Computed values

monoclinic C6H12CaMnO12 (C2/c, monoclinic) by r²SCAN+U+rVV10 => CB effective mass mn* within the layers 1.9 mₑ, electron density-of-states effective mass 1.3 mₑ, conduction-band effective DOS at 300 K 3.9e+19 cm^-3, splitting between the lowest CB and the next like-spin CB 0.00 eV, energy separation to the opposite-spin conduction band minimum 0.03 eV, mh* 22 mₑ
SrMgRu2O8 (P-3m1) by r2SCAN => closest Ru–O contact distance 1.75 Å, closest Mg–O contact distance 2.06 Å, closest Sr–O contact distance 2.60 Å
rhombohedral F6 Mg1 Sb1 (R-3, rhombohedral) by r2SCAN => valence-band hole effective mass within the ab plane 7.1 mₑ, c-axis hole mass mh,c 4.8 mₑ
orthorhombic O5 Sr1 Ti2 (Cmcm, orthorhombic) by r2SCAN => K0 148 GPa
rhombohedral Cu1 Ga1 Ir1 Sr1 (R3m, rhombohedral) by r2SCAN => bare Drude plasma energy 4.60 eV, lowest principal unscreened plasma frequency 2.51 eV, lowest plasmon frequency 12.36 eV, −ε′/ε″ (633 nm) 0.51, solar absorptance αs (opaque) 42 %, T_lum (film thickness 10 nm) 38 %
monoclinic Al4 Ba1 O7 (C2/c, monoclinic) by r²SCAN shifted to the HSE06 gap => lowest photon energy with direct absorption coefficient α_dir ≥ 1 μm⁻¹ 6.63 eV, calculated blueshift of the absorption onset from the bandgap 1.21 eV, lowest photon energy with direct absorption coefficient α_dir ≥ 10 μm⁻¹ 7.52 eV, optical absorption coefficient for vertical transitions at a wavelength of 589 nm 0.00 per μm, theoretical maximum power conversion efficiency of a 0.5 μm thick solar cell from direct absorption 0.0 %
tetragonal Er1 O2 S3 U2 (I4/mmm, tetragonal) by r2SCAN => net magnetisation without the 4f contribution 4.89 μB per formula unit, magnetization excluding 4f moments 0.37 T, percentage spin polarisation at EF without 4f moments 92
Na2FeAtO6 (P21/c) by r²SCAN+U => closest Fe–O contact distance 1.99 Å, closest At–O contact distance 2.00 Å, closest Na–O contact distance 2.32 Å
KCeAgS3 (Cmcm) by r²SCAN+rVV10 => avg. Bader charge (K) 0.84 e, avg. Bader charge (Ag) 0.28 e, avg. Bader charge (Ce) 1.93 e, avg. Bader charge (S) -1.02 e
Y12Ru6Sn (Im-3) by r2SCAN => average volume per atom 25.3 Å3/atom
monoclinic Ag5 Ge1 Mg6 (P2/m, monoclinic) by r2SCAN => real part of the dielectric constant at a wavelength of 633 nm -23, Im(ε) at 633 nm 22
orthorhombic F6 Ir1 K1 Ni1 (Imma, orthorhombic) by r²SCAN+U => total magnetic moment per atom 0.00 μB/atom
BaCuF4 (I4/mcm) by r2SCAN => valence-band hole effective mass within the ab plane 14 mₑ
triclinic O14 Pb5 Ti5 (P1, triclinic) by r²SCAN+U => closest Ti–O contact distance 1.73 Å, closest Pb–O contact distance 2.43 Å
trigonal Ba3 Co1 O9 Sb2 (P-3m1, trigonal) by r²SCAN+U => Curie-Weiss temperature θCW -63 K
Nd3Se4 (I-43d) by r²SCAN+rVV10 => EFG Vzz (Se) 3.20 ×10²¹ V/m², asymmetry parameter of the electric field gradient at Se 0.00
monoclinic Cd2 Na3 O6 Pd1 (C2/m, monoclinic) by r2SCAN => closest Pd–O contact distance 2.01 Å, closest Cd–O contact distance 2.29 Å, closest Na–O contact distance 2.32 Å
monoclinic Br5 K1 Mn1 Sr1 (C2/c, monoclinic) by HSE06 => calculated energy gap 4.96 eV
Ca2YPaSb4 (P2/m) by r²SCAN shifted to the HSE06 gap with spin–orbit coupling => refractive index in the long-wavelength limit 4.12, high-frequency dielectric constant ε∞ 16.9, n at 589 nm 3.26, double refraction at long wavelengths 0.353, birefringence Δn at 589 nm 0.231, lowest photon energy with direct absorption coefficient α_dir ≥ 1 μm⁻¹ 0.58 eV
monoclinic Cr2 Fe1 In1 O8 (C2/m, monoclinic) by r²SCAN+U => K0 88 GPa
rhombohedral Fe2 Ni1 Y1 (R-3m, rhombohedral) by r2SCAN => elastic stiffness C11 174 GPa, elastic stiffness C12 61.5 GPa, elastic stiffness C13 83.7 GPa, elastic stiffness C33 205 GPa, elastic stiffness C44 37.8 GPa, elastic stiffness C14 10.4 GPa
tetragonal Ba2 Co1 Cu1 N1 (P4/mmm, tetragonal) by r2SCAN => EFG Vzz (N) -2.55 ×10²¹ V/m², asymmetry parameter of the electric field gradient at N 0.00, absolute value of the nuclear quadrupole coupling constant of nitrogen 1.26 MHz, maximum nitrogen nuclear quadrupole resonance (NQR) frequency 0.946 MHz
orthorhombic Al2 Ta1 (Cmcm, orthorhombic) by r2SCAN => worst-axis ρ0λ 25.4 ×10⁻¹⁶ Ω m²
triclinic C19H16ClNO (P-1, triclinic) by r²SCAN+rVV10 => N 2p orbital occupancy per atom 3.5, band center ε_2p − E_VBM of occupied N states -3.73 eV, Cl 3p orbital occupancy per atom 5.1, band center ε_3p − E_VBM of occupied Cl states -3.64 eV
tetragonal Cu2 F9 Mg1 Tl3 (P4/mmm, tetragonal) by r2SCAN => Cu spin moment magnitude (with SOC) 0.77 Bohr magnetons, net μ_spin (SOC) 1.99 μB per formula unit
orthorhombic holmium tritelluride (Cmcm, orthorhombic) by r²SCAN+rVV10 (remark: metallic, and in good metals electrons carry most of the heat) => Wiedemann–Franz estimate of the electron thermal conductivity in r2SCAN at 300 K 24 W/m-K, K/μ 1.88, speed of longitudinal sound waves 3.23 km/s, transverse speed of sound 1.80 km/s, mean sound speed 2.01 km/s, θ_Debye 193 K, minimum lattice thermal conductivity κ_min 0.40 W/m-K
Ca3BiN (P63/mmc) by r²SCAN+rVV10 => energy separation between the two highest valence bands 0.31 eV
monoclinic Pt2 S3 Se1 (C2/m, monoclinic) by r²SCAN+rVV10 => elastic stiffness C44 34.3 GPa, elastic stiffness C55 41.6 GPa, elastic stiffness C66 31.9 GPa, elastic stiffness C15 -29.0 GPa, elastic stiffness C25 -19.2 GPa, elastic stiffness C35 -38.5 GPa
Ca2RhPt3Ga4 (P-4m2) by r2SCAN (remark: metallic, and in good metals electrons carry most of the heat) => K/μ 3.84, speed of longitudinal sound waves 4.11 km/s, transverse speed of sound 1.81 km/s, mean sound speed 2.04 km/s, θ_Debye 230 K, minimum lattice thermal conductivity κ_min 0.61 W/m-K
Ti2Fe2Rh2GaAl (P-4m2) by r2SCAN => formation energy from the elements -0.66 eV atom⁻¹
Ba2NiZn6 (P-3m1) by r2SCAN => Ba 5d contribution to N(EF) in states per eV per Ba atom 0.99, Ni 3d contribution to N(EF) in states per eV per Ni atom 0.43, Zn 3d contribution to N(EF) in states per eV per Zn atom 0.007
cubic Al1 Si1 W6 (Pm-3, cubic) by r2SCAN => σ_abs/V for a small spherical nanoparticle in water at λ = 400–700 nm 8.6 μm²/μm³, σ_abs/V for a small spherical nanoparticle in water at λ = 700–1350 nm 4.7 μm²/μm³